Simulation summary

When Mg3Cd5 (P3m1) (-1.5% uniaxial strain along [1-100]) is calculated with GGA-PBEsol, the lattice constant a is 3.119 Å, the lattice constant c is 19.68 Å, the density is 6.273 g/cm³, the mean distance to the nearest neighbour is 3.022 Å, the shortest distance from Cd to its first shell of neighbours is 3.018 Å and the longest distance from Cd to its first shell of neighbours is 3.183 Å.
When In₃Te₂S (#139) (at a pressure of 1.5 GPa) is calculated with r²SCAN, the lattice constant a is 4.273 Å, the lattice constant c is 17.80 Å, the density is 6.454 g/cm³, the mean distance to the nearest neighbour is 2.847 Å, the shortest distance from Te to its first shell of neighbours is 2.991 Å and the longest distance from Te to its first shell of neighbours is 3.205 Å.